Simulation summary

[LDA] (1 1 0)-oriented CoNiAl2 surface (P4/mmm), film thickness 11.9 Å: calculated energy gap = 0.00 eV
[PBE] stishovite (SiO2) (P42/mnm), (100) surface, 12.7 Å film: mean nearest-neighbour distance = 1.755 Å, film thickness t from the outermost nuclear positions = 12.39 Å, minimum distance between any two atoms = 1.700 Å
[PBE] (10-10)-oriented α-lithium nitride surface, film thickness 9.4 Å: E_vac − E_CBM = 1.90 eV
[PET-OMat-S (machine-learned potential)] PbSnSTe (R3m), (11-20) surface, 6.5 Å film: surface formation energy = 0.34 J/m2